Computed values

## AlGa$_{2}$BSb$_{4}$ (R3m), neutral vacant Ga site (Va$_{Ga}$) (site 2 of 2), 32-atom cell
LDA results
density of states within about 0.4 eV of the Fermi energy: 0.220 states/eV per atom